{"formula": "pristine rutile TiO2(110)", "case": "surface Ti atom (bonded to H and 5 O; 1.0 Å below the adsorbate-free surface's top heavy atom) beside the adsorbed product of the step H2 → H* + H* (H2 dissociates at a bond to H), adsorption density 0.87 nm⁻²", "xc": "r2SCAN ΔSCF on r2SCAN+rVV10 geometries", "remark": "its calibration, in a metal, may not carry over; the product may have lower forms; less sure, as electrons probably drifted into a level that the hole pulls down; less sure for a transition metal in a compound", "Ti 2p3/2 core-level binding energy (CLBE, from the surface's pre-adsorption vacuum level, aligned to one measured peak) [eV]": 463.49}